With r2SCAN-D4/SMD//B3LYP-D4, we obtain for the aqueous cleavage of the Ge-H bond of Ge(GeH3)2(SiH3)-H (a cluster model of SiGe) by OH⁻ (3 further explicit waters, etchant at 1 mol/L, direct path with no adduct) (remark: this method missed its lab check; the change with temperature is unreliable; ωB97M-V's barriers for Ge and SiGe are far above those from measured etch rates) a log10 of the pseudo-first-order Eyring rate constant per bond in s⁻¹ at 80 °C and 1 mol/L etchant of -6.7.
With r2SCAN-D4//ωB97X-D3(BJ), we obtain for the gas-phase DI channel e⁻ + OsOCl4 → 2e⁻ + OsOCl3⁺ + Cl (remark: not checked against measurements) a thermochemical threshold E_th(0 K) of 11.37 eV.